1. Mg2Hg2ZnSe5 (I-4m2): r²SCAN formation energy -0.83 eV/atom
2. Hg3Zn3Se5Te (P3m1): SCAN (remark: doubtful: it includes the strain energy of another functional's geometry) formation energy -0.41 eV/atom
3. SrCuTeO6 (P-31m): rSCAN (remark: doubtful: it includes the strain energy of another functional's geometry) formation energy -1.19 eV/atom
4. MnCr2GeS6 (R3), R3 order with 38% unlike pairs: r²SCAN formation energy -0.77 eV/atom
5. Zr2V2SSe7 (P3m1): r²SCAN+D3(BJ) formation energy -1.07 eV/atom
6. BaCaAg4Ge2S8 (P222): GGA-PBEsol formation energy -0.75 eV/atom
7. rock-salt HgS (Fm-3m): DFT-LDA formation energy -0.15 eV/atom; vs experiment: HgS (α (cinnabar), P3121): formation enthalpy = -58.2 kJ/mol (298 K)
8. C10Br8 (P21/c): SevenNet-0+D3(BJ) (machine-learned potential) formation energy 0.07 eV/atom
9. FeMnPtAu5 (Pmm2): MS-PBEl (remark: doubtful: it includes the strain energy of another functional's geometry) formation energy -0.09 eV/atom
10. Y2Zn2Cd (P4/mbm): PET-OMAD-S (machine-learned potential) formation energy -0.38 eV/atom
11. Hf2FeN (R3m): r²SCAN formation energy -0.83 eV/atom
12. NbPt4Se8Te2 (P3m1): rVV10 formation energy -0.37 eV/atom
13. Hf4MgC2As (P-6m2): r²SCAN formation energy -0.85 eV/atom
14. Sr4As2ClBr (P-1): rSCAN (remark: doubtful: it includes the strain energy of another functional's geometry) formation energy -1.87 eV/atom
15. Mn2Fe2Pt3 (Imm2): r²SCAN (remark: doubtful: it relaxed to a cell whose proportions differ from the given one's by over 8%) formation energy -0.21 eV/atom
16. Ag2NiGeSe4 (I-4), FM: r²SCAN (remark: doubtful: it includes the strain energy of another functional's geometry) formation energy -0.21 eV/atom